{"compound": "Ag15In4Sn", "space_group": "P4/mmm", "method": "r²SCAN", "⟨V_Bader⟩(Ag) [Å3]": 18.3, "⟨V_Bader⟩(In) [Å3]": 18.4, "⟨V_Bader⟩(Sn) [Å3]": 20.6}
{"compound": "RhNbO4", "space_group": "C2/m", "method": "r²SCAN", "⟨V_Bader⟩(Rh) [Å3]": 12.0, "⟨V_Bader⟩(Nb) [Å3]": 9.8, "⟨V_Bader⟩(O) [Å3]": 13.6}
{"compound": "MnPd2Te3", "space_group": "C2/m", "method": "r²SCAN", "⟨V_Bader⟩(Mn) [Å3]": 13.0, "⟨V_Bader⟩(Pd) [Å3]": 20.4, "⟨V_Bader⟩(Te) [Å3]": 30.7}
{"compound": "Ag2AuGeTe4", "space_group": "I-42m", "method": "r2SCAN+rVV10", "⟨V_Bader⟩(Ag) [Å3]": 24.6, "⟨V_Bader⟩(Au) [Å3]": 28.8, "⟨V_Bader⟩(Ge) [Å3]": 21.3, "⟨V_Bader⟩(Te) [Å3]": 35.6}
{"compound": "MnFeCoSb", "space_group": "F-43m", "method": "r²SCAN", "⟨V_Bader⟩(Mn) [Å3]": 10.8, "⟨V_Bader⟩(Fe) [Å3]": 12.0, "⟨V_Bader⟩(Co) [Å3]": 12.1, "⟨V_Bader⟩(Sb) [Å3]": 17.4}
{"compound": "NaInBr2", "space_group": "Fd-3m", "method": "r2SCAN+rVV10", "⟨V_Bader⟩(Na) [Å3]": 9.9, "⟨V_Bader⟩(In) [Å3]": 30.8, "⟨V_Bader⟩(Br) [Å3]": 40.7}
{"compound": "Ca3Au2Al3", "space_group": "Pnma", "method": "r²SCAN", "⟨V_Bader⟩(Ca) [Å3]": 15.0, "⟨V_Bader⟩(Au) [Å3]": 39.1, "⟨V_Bader⟩(Al) [Å3]": 21.2}
{"compound": "RbLuZnO3", "space_group": "Cmcm", "method": "r²SCAN", "⟨V_Bader⟩(Rb) [Å3]": 25.8, "⟨V_Bader⟩(Lu) [Å3]": 12.1, "⟨V_Bader⟩(Zn) [Å3]": 10.7, "⟨V_Bader⟩(O) [Å3]": 16.7}
{"compound": "C11H17NO3S", "space_group": "P-1", "method": "r2SCAN+rVV10", "⟨V_Bader⟩(C) [Å3]": 9.6, "⟨V_Bader⟩(H) [Å3]": 6.1, "⟨V_Bader⟩(O) [Å3]": 17.1, "⟨V_Bader⟩(N) [Å3]": 13.1, "⟨V_Bader⟩(S) [Å3]": 5.4}
{"compound": "Y2PdAl", "space_group": "P4/mmm", "method": "r²SCAN", "⟨V_Bader⟩(Y) [Å3]": 16.6, "⟨V_Bader⟩(Pd) [Å3]": 29.4, "⟨V_Bader⟩(Al) [Å3]": 28.0}
{"compound": "Ti2Pt2InAl", "space_group": "P-6m2", "method": "r²SCAN", "⟨V_Bader⟩(Ti) [Å3]": 11.0, "⟨V_Bader⟩(Pt) [Å3]": 26.3, "⟨V_Bader⟩(In) [Å3]": 16.0, "⟨V_Bader⟩(Al) [Å3]": 8.0}
{"compound": "Na2AgCrCl6", "space_group": "P21/c", "method": "r2SCAN+U", "⟨V_Bader⟩(Na) [Å3]": 9.7, "⟨V_Bader⟩(Ag) [Å3]": 19.0, "⟨V_Bader⟩(Cr) [Å3]": 9.3, "⟨V_Bader⟩(Cl) [Å3]": 28.6}